Within r2SCAN, Fe3Ga (Pm-3n) is found to have a bulk modulus of 142 GPa.
Within HSE06, Be4AlO4N (P1) is found to have a calculated band gap of 6.86 eV.